DFT results

[r2SCAN] α-quartz O₂Si, B substituting for Si next to an interstitial H atom (B_{Si}–Hᵢ), charge 0, C1 symmetry, local vibrational mode: the 4th highest of 7, a bend or wag of H across its bond to O, in a phonon gap: fraction of the mode's kinetic energy localized on the defect's H atom = 0.72, kinetic energy fraction of the mode localized on a Si atom near the defect = 0.12, fraction of the mode's kinetic energy on one O atom 0.97 Å from the defect H atom = 0.07, vibration angle of the defect's H atom with respect to the c-axis = 76 °
[r2SCAN] β-N₄Si₃ (space group P6₃/m), C substituting for Si next to C substituting for Si (CSi–CSi), charge -4, C1 but nearly Cs symmetry, local vibrational mode: the highest of 5 found about its light atoms, an asymmetric N-C-C stretch (remark: the structure may be metastable in r2SCAN; further local modes may be missing): mode KE fraction carried by the defect C closest to N = 0.66, fraction of the mode's kinetic energy on one N atom 1.19 Å from the defect C atom = 0.26, fraction of the mode's kinetic energy localized on the defect's C atom nearest to C = 0.08, angle of the vibration direction to the c-axis for the defect's carbon atom nearest to nitrogen = 90 °
[r2SCAN] GaN, Fe substituting for Ga next to the N self-interstitial (Fe_{Ga}–Nᵢ), charge -1, Cs symmetry, local vibrational mode: the 3rd highest of 3, in a phonon gap: fraction of the mode's kinetic energy localized on the defect's N atom = 0.40, squared amplitude of the normalized mass-weighted eigenvector on one N atom at a distance of 1.40 Å from the defect N = 0.27, fractional contribution to the mode kinetic energy from a Fe neighbour 1.89 Å away from the N of the defect = 0.04, vibration angle of the defect's N atom with respect to the c-axis = 29 °
[r2SCAN] bixbyite In₂O₃ (space group Ia3̄), interstitial F atom next to an interstitial H atom (Fᵢ–Hᵢ), charge 0, C1 symmetry, local vibrational mode: the 2nd highest of 6, a bend or wag of H across its bond to O: fraction of the mode's kinetic energy localized on the defect's H atom = 0.94, fraction of the mode's kinetic energy on one O atom 0.98 Å from the defect H atom = 0.04, angle of the mode eigenvector to a ⟨110⟩ axis at the defect's hydrogen atom = 17 °
[r2SCAN] 4H-SiC (space group P63mc), interstitial H next to interstitial O, 4H polytype, charge -1, Cs symmetry, local vibrational mode: the 2nd highest of 4 (remark: the structure may be metastable in r2SCAN): fraction of the mode's kinetic energy localized on the defect's H atom = 0.94, vibration angle of the defect's H atom with respect to the c-axis = 89 °
[r2SCAN] baddeleyite-type HfO₂, C substituting for O next to Sn substituting for Hf (CO–SnHf), charge +4, at a 3-fold site of O, C1 symmetry, local vibrational mode: the 3rd highest of 3, mostly of atoms other than the defect's C: fraction of the mode's kinetic energy on an O atom 1.30 Å from the defect's C (larger fraction of 2 such atoms) = 0.37, proportion of the vibrational mode's kinetic energy carried by an O neighbour 1.30 Å away from the C of the defect (lesser share of 2 such neighbours) = 0.36, fraction of the mode's kinetic energy on one O atom 1.27 Å from the defect C atom = 0.26
[r2SCAN] GaInO₄Zn (space group P2/m), Al substituting for Zn next to the O self-interstitial (Al_{Zn}–Oᵢ), Ga and Zn ordered in rows, charge +1, C1 symmetry, local vibrational mode: the 2nd highest of 4, an asymmetric Ga-O-Al stretch (remark: may lie within the host's longitudinal optical band): fraction of the mode's kinetic energy localized on the defect's O atom = 0.38, fraction of the mode's kinetic energy on an O atom 1.82 Å from the defect's Al (larger fraction of 2 such atoms) = 0.28, fraction of the mode's kinetic energy localized on the defect's Al atom = 0.07, proportion of the vibrational mode's kinetic energy carried by an O neighbour 1.82 Å away from the Al of the defect (lesser share of 2 such neighbours) = 0.05, fraction of the mode's kinetic energy on one O atom 1.86 Å from the defect Al atom = 0.02, fractional contribution to the mode kinetic energy from a Ga neighbour 1.87 Å away from the O of the defect = 0.02
[r2SCAN] alpha-Al₂O₃ (space group R3̄c), C substituting for Al next to Si substituting for Al (CAl–SiAl), charge +2, C3 symmetry, local vibrational mode: the 2nd highest of 2, mostly of atoms other than the defect's C and Si: KE(O)/KE(mode) for O at 1.30 Å from defect C (maximum over 3 such atoms) = 0.33, KE(O)/KE(mode) for O at 1.30 Å from defect C (2nd highest ratio of 3 such atoms) = 0.33, fractional contribution to the mode's kinetic energy from the 3rd largest contributor of 3 oxygen atoms 1.30 Å from the defect's carbon = 0.33
[r2SCAN] diamond cubic Si (space group Fd-3m), N on Si's site next to interstitial O, charge -1, C1 symmetry, local vibrational mode: the 3rd highest of 4: fraction of the mode's kinetic energy localized on the defect's N atom = 0.75, fractional contribution to the mode kinetic energy from a Si neighbour 1.62 Å away from the O of the defect = 0.11, fractional contribution to the mode kinetic energy from a Si neighbour 1.84 Å away from the N of the defect = 0.07, fractional contribution to the mode kinetic energy from a Si neighbour 1.80 Å away from the N of the defect = 0.06, angle of the mode eigenvector to a ⟨111⟩ axis at the defect's nitrogen atom = 23 °
[r2SCAN] HfO₄Zr (space group Pc), F substituting for O next to an interstitial H atom (F_{O}–Hᵢ), polar orthorhombic phase, Hf and Zr in alternate (001) planes, charge -2, at a 3-fold site of O, C1 symmetry, local vibrational mode: the 2nd highest of 3: fraction of the mode's kinetic energy localized on the defect's H atom = 0.97
[r2SCAN] OZn, Li substituting for Zn next to N substituting for O (LiZn–NO), charge -1, C3v symmetry, local vibrational mode: the 2nd highest of 4, 2-fold degenerate, in a phonon gap: mode kinetic energy fraction on the 2nd-largest contributor of 4 nearby Zn atoms = 0.04, mode kinetic energy fraction on the 3rd-largest contributor of 4 nearby Zn atoms = 0.04, squared amplitude of the normalised mass-weighted eigenvector on a nearby Zn atom (4th largest value among 4 such atoms) = 0.03, fractional contribution to the mode kinetic energy from a Zn neighbour 1.92 Å away from the N of the defect = 0.02